First-principles data

TiGa7 (space group Fm-3m, cubic), -0.5% biaxial strain in the (001) plane
functional: HSE06 hybrid DFT
DOS within ~0.2 eV of EF: 0.481 states/eV per atom
E_strained − E_unstrained: 0.225 meV/atom
average in-plane normal stress (+ tensile, − compressive): -0.419 GPa

CV2 (space group P-3m1, trigonal), -2% biaxial strain in the (11-20) plane
functional: DFT-LDA
DOS within ~0.2 eV of EF: 0.579 states/eV per atom
mean Fermi velocity ⟨vF⟩: 2.192 10⁵ m/s
E_strained − E_unstrained: 14.16 meV/atom
average in-plane normal stress (+ tensile, − compressive): -11.21 GPa